Compound  Case  Theory  Remark  Initial-state Si 2p core-level binding energy shift relative to the pristine crystal for an atom 5.9 Å from the defect center [eV]
diamond cubic elemental silicon  sulfur–hydrogen complex (S(Si)–H(i)), defect charge of +1  r2SCAN  such values missed their lab check; one k-point can split like atoms by about 0.3 eV; the frozen core may make Si's shifts 10 to 20% too large  0.32